Simulation summary

hexagonal SiSn (P6$_{3}$mc, #186) by PET-OMAD-S (machine-learned potential) => energy of formation 0.14 eV/atom
inverse trirutile Mn$_{2}$TeO$_{6}$ (P4$_{2}$/mnm, #136) by PBE+U => energy of formation -1.78 eV/atom
SnZrS2Te2 (P-6m2) by rVV10 => energy of formation -0.45 eV/atom
monoclinic Ga$_{2}$NP (Cm, #8) by PET-OMAD-S (machine-learned potential) => energy of formation -0.28 eV/atom
KLaHf2O6 (P4/mmm) by MACE-MPA-0+D3(BJ) (machine-learned potential) => energy of formation -3.54 eV/atom
Ga6P5As (P3m1) by PBE => energy of formation -0.39 eV/atom
orthorhombic ZrGe$_{2}$O$_{6}$ (C222, #21) by PBE (remark: doubtful: it includes the strain energy of another functional's geometry) => energy of formation -2.08 eV/atom
trigonal tantalum rhenium molybdenum selenide (Ta$_{2}$ReMoSe$_{8}$) (P3m1, #156) by PBE+D3(BJ) => energy of formation -0.60 eV/atom
hexagonal molybdenum rhenium sulfide (MoReS$_{4}$) (P$\bar{6}$m2, #187) by LDA => energy of formation -0.77 eV/atom
orthorhombic Cs$_{2}$Pb$_{2}$F$_{3}$Br$_{3}$ (Pmm2, #25) by SevenNet-l3i5 (machine-learned potential) => energy of formation -1.92 eV/atom
NiAs-type MoN (P63/mmc) by PBE => energy of formation -0.42 eV/atom; vs expt.: MoN (phase not stated): formation enthalpy -70 kJ/mol
monoclinic Au$_{2}$Ga$_{2}$SbBi$_{3}$ (Pm, #6) by optB88-vdW => energy of formation 0.05 eV/atom